First-principles data

Task: estimate the LAK on r2SCAN geometries result for an O atom (bonded to 3 In and 1 Zn at 2.11 to 2.29 Å) in low-density amorphous structure of InGaZnO4 at 5.24 grams per cubic centimetre (defect-free, melt-quenched sample 7) (remark: such values missed their lab check; a learned potential made the glass; the sign means little, as η is near 1).
Answer: NQCC C_Q for ¹⁷O 2.91 MHz